harmonic transition-state theory on rev-vdW-DF2 run on the reaction N2H4* → 2 NH2* on Ru(0001) precovered with 5.9 C2H5 per nm², 1.02 nm² cell (remark: this method missed its lab check on clean surfaces' barriers; any barrier to entering the layer is left out) finished: decadic logarithm of the reactive sticking coefficient at 300 °C in the absence of blocking by the layer = -2.7
harmonic transition-state theory on rev-vdW-DF2 run on reaction Rh(EtCp)(cod)* → Rh(cyclo[CCH2CH2CHCHCH2CH2CH])(EtCp)* + H* on Rh(211) precovered with 1.1 (EtCp) per nm², 1.78 nm² cell, cod: 1,5-cyclooctadiene (remark: this method missed its lab check on clean surfaces' barriers; DFT didn't follow the whole path; may be too fast, as any rise to the separated fragments isn't counted) finished: decadic logarithm of the reactive sticking coefficient at 300 °C in the absence of blocking by the layer = 0.0